According to r2SCAN, a Ga atom (bonded to 4 O; 3.89 Å from the defect) at interstitial H (charge -1; as a hydroxyl; nearest metals Zn at 2.4 Å, Zn at 2.5 Å, In at 2.8 Å, In at 2.9 Å and In at 2.9 Å) in non-crystalline In–Ga–Zn oxide with [In]:[Ga]:[Zn] = 2:2:1 (remark: not checked against measurements; a learned potential made the glass; metals trap two of the electrons, and in HSE06 such forms are almost never as stable as charge +1; includes a lasting rearrangement of the glass; without the cell's charged background, about 0.2 eV higher per unit of positive charge; with the core hole its sign may differ) has an initial-state Ga 1s binding-energy shift (relative to its element's mean in the defect-free film) of 0.14 eV and an initial-state Ga 1s binding-energy shift (relative to the same atom without the defect) of -0.17 eV.

At the r2SCAN level, a Ga atom (bonded to 4 O; 3.75 Å from the defect) at interstitial H (charge +1; as a hydroxyl; nearest metals Ga at 2.4 Å, In at 2.6 Å, In at 2.6 Å, In at 2.9 Å and In at 3.2 Å) in amorphous indium gallium oxide with an atomic In:Ga ratio of 1:1 (remark: not checked against measurements; a learned potential made the glass; without the cell's charged background, about 0.2 eV higher per unit of positive charge; with the core hole its sign may differ) shows an initial-state Ga 1s binding-energy shift (relative to its element's mean in the defect-free film) of 0.05 eV and an initial-state Ga 1s binding-energy shift (relative to the same atom without the defect) of 0.02 eV.

At the r2SCAN level, a Ga atom (bonded to 4 O; 3.85 Å from the defect) at an O vacancy holding one H (charge +1; as H on metal; the missing O was bonded to 2 Ga and 1 Zn; nearest metals Ga at 1.8 Å, Zn at 1.8 Å, Ga at 2.9 Å, Zn at 3.8 Å and Ga at 3.9 Å) in non-crystalline InGaZnO4 (remark: not checked against measurements; a learned potential made the glass; without the cell's charged background, about 0.2 eV higher per unit of positive charge; with the core hole its sign may differ) shows an initial-state Ga 1s binding-energy shift (relative to its element's mean in the defect-free film) of 0.14 eV and an initial-state Ga 1s binding-energy shift (relative to the same atom without the defect) of -0.06 eV.

At the r2SCAN level, a Ga atom (bonded to 4 O; 3.99 Å from the defect) at an O vacancy holding one H (charge +1; as H on metal; the missing O was bonded to 2 In, 1 Ga and 1 Zn; nearest metals Ga at 1.8 Å, In at 2.1 Å, Zn at 2.5 Å, In at 2.5 Å and In at 3.6 Å) in non-crystalline In–Ga–Zn oxide with [In]:[Ga]:[Zn] = 2:3:1 (remark: not checked against measurements; a learned potential made the glass; without the cell's charged background, about 0.2 eV higher per unit of positive charge; with the core hole its sign may differ) shows an initial-state Ga 1s binding-energy shift (relative to its element's mean in the defect-free film) of -0.27 eV and an initial-state Ga 1s binding-energy shift (relative to the same atom without the defect) of 0.05 eV.

At the r2SCAN level, a Ga atom (bonded to 4 O; 3.99 Å from the defect) at an O vacancy (charge 0; the missing O was bonded to 1 In and 2 Zn; nearest metals In at 1.8 Å, Zn at 1.8 Å, Zn at 2.2 Å, Zn at 2.8 Å and In at 3.4 Å) in non-crystalline In–Ga–Zn oxide with [In]:[Ga]:[Zn] = 1:1:2 (remark: not checked against measurements; a learned potential made the glass; with the core hole its sign may differ) shows an initial-state Ga 1s binding-energy shift (relative to its element's mean in the defect-free film) of 0.07 eV and an initial-state Ga 1s binding-energy shift (relative to the same atom without the defect) of 0.02 eV.

At the r2SCAN level, a Ga atom (bonded to 4 O; 3.07 Å from the defect) at interstitial H (charge -1; as H on metal; nearest metals Ga at 1.6 Å, Ga at 2.1 Å, Ga at 3.1 Å, In at 3.2 Å and In at 3.2 Å) in non-crystalline In–Ga–Zn oxide with [In]:[Ga]:[Zn] = 3:1:1 (remark: not checked against measurements; a learned potential made the glass; usually not the lowest form at this charge; without the cell's charged background, about 0.2 eV higher per unit of positive charge; with the core hole its sign may differ) shows an initial-state Ga 1s binding-energy shift (relative to its element's mean in the defect-free film) of -0.33 eV and an initial-state Ga 1s binding-energy shift (relative to the same atom without the defect) of -0.46 eV.

At the r2SCAN level, a Ga atom (bonded to 5 O; 3.64 Å from the defect) at an O vacancy holding two H (charge +2; as one H on metal and a hydroxyl; the missing O was bonded to 1 Ga and 3 Zn; nearest metals Ga at 1.7 Å, Zn at 2.1 Å, Zn at 2.2 Å, Zn at 2.7 Å and Ga at 3.0 Å) in non-crystalline In–Ga–Zn oxide with [In]:[Ga]:[Zn] = 1:3:2 (remark: not checked against measurements; a learned potential made the glass; includes a lasting rearrangement of the glass; without the cell's charged background, about 0.2 eV higher per unit of positive charge; with the core hole its sign may differ) shows an initial-state Ga 1s binding-energy shift (relative to its element's mean in the defect-free film) of -0.36 eV and an initial-state Ga 1s binding-energy shift (relative to the same atom without the defect) of -0.28 eV.

At the r2SCAN level, a Ga atom (bonded to 4 O; 3.06 Å from the defect) (the lower in shift of 2 such) at interstitial H (charge +1; as a hydroxyl; nearest metals Zn at 2.3 Å, Ga at 2.4 Å, Zn at 2.6 Å, Zn at 2.8 Å and Ga at 3.1 Å) in amorphous Ga-Zn oxide (Ga:Zn = 2:1) (remark: not checked against measurements; a learned potential made the glass; without the cell's charged background, about 0.2 eV higher per unit of positive charge; with the core hole its sign may differ) shows an initial-state Ga 1s binding-energy shift (relative to its element's mean in the defect-free film) of -0.29 eV and an initial-state Ga 1s binding-energy shift (relative to the same atom without the defect) of 0.16 eV.